Simulation summary

[RPBE//rev-vdW-DF2] AlH2Br(ads) → AlH2(ads) + Br(ads) on the Mo(110) surface (remark: this method puts whole depositions too far uphill): reaction energy (each species adsorbed separately) = -0.13 eV
[optB88-vdW//rev-vdW-DF2] N2H4* dissociation to 2 NH2* on the Rh(111) surface covered with 7.9 NH per nm², 1.01 nm² surface supercell (remark: not checked against measurements; the layer rearranges into a higher form than its reference, and a lower one may exist): reaction energy (each species adsorbed separately) = -0.23 eV
[RPBE//rev-vdW-DF2] reaction Ir(CH2CHCH2)* + O* → Ir(CH2CCH2)* + OH* on the Ir(111) surface (remark: this method puts whole depositions too far uphill): reaction energy (each species adsorbed separately) = 1.02 eV
[r²SCAN+rVV10//rev-vdW-DF2] the reaction dmap* + H2O* → Hdmap* + OH* on Cu(111), Hdmap: 1-dimethylamino-2-propanol, dmap: 1-dimethylamino-2-propoxide (remark: not checked against measurements): reaction energy (each species adsorbed separately) = 0.36 eV
[rev-vdW-DF2] the reaction Co(tmeda)Cl2* + Al(CH3)2Cl* → Co(tmeda)Cl* + Al(CH3)2Cl2* on Al/Co-terminated CoAl(110), tmeda: tetramethylethylenediamine (remark: this method puts whole depositions too far uphill; a bond is so stretched that an adsorbate may be little more than its pieces; a pose with a barely broken bond is lower): reaction energy (each species adsorbed separately) = -1.09 eV
[rev-vdW-DF2] reaction CHCHC(O)CHC* + O* → CCHC(O)CHC* + OH* on the Ru(0001) surface (remark: not checked against measurements): reaction energy (each species adsorbed separately) = 0.45 eV
[r²SCAN+rVV10] OH-terminated α-cristobalite SiO2(101) with 4.9 OH nm⁻² as single silanols, reaction O-AlMe(OiPr)* + NH2 → O-Al(OiPr)(CH2)* + NH3 (hydrogen abstraction by a radical; following O-H* + AlMe2(OiPr) → O-AlMe(OiPr)* + CH4; the grafted Al is bonded to one O and one OH of the surface), 1.63 nm² surface cell (remark: not checked against measurements): reaction energy (from the separated reactants to the separated products) = -0.35 eV, reaction energy (from the separated reactants to the adsorbed products, before desorption) = -1.06 eV, desorption energy of the gaseous product = 0.71 eV
[optB88-vdW//rev-vdW-DF2] elementary step CCN* + * → C2* + N* on θ-CuAl2(001) with Al termination (remark: not checked against measurements): reaction energy (each species adsorbed separately) = -0.25 eV
[optB88-vdW//rev-vdW-DF2] W(CH3)3(CH)(ads) → W(CH3)2(CH)(ads) + CH3(ads) on W(110) (remark: this method puts whole depositions too far uphill): reaction energy (each species adsorbed separately) = -0.71 eV
[rev-vdW-DF2] reaction Hf(N(CH3)2)3N* → Hf(N(CH3)2)2N* + N(CH3)2* on Hf/N-terminated HfN(100) (remark: this method puts whole depositions too far uphill; the program warned about an electronic state): reaction energy (each species adsorbed separately) = 0.20 eV
[rev-vdW-DF2//r²SCAN+rVV10] bare Si(100)-p(2×2) buckled-dimer surface, etch step (*Si)2(*SiF)SiF → (*Si)2SiF2 + *Si (F moving from its neighbour; once the site has reacted with 1 F2), surface unit cell of 1.18 nm² (remark: not checked against measurements): reaction energy = 1.41 eV
[optB88-vdW//r²SCAN+rVV10] monoclinic ZrO2(-111), hydroxylated (4.5 bridging OH per nm²), reaction OH* + AcOH → OAc* + H2O (AcOH = acetic acid), 1.33 nm² surface unit cell (remark: not checked against measurements; the product isn't quite the equation's): reaction energy (from the separated reactants to the adsorbed products) = -1.59 eV, reaction energy (from the separated reactants to the separated products) = -1.07 eV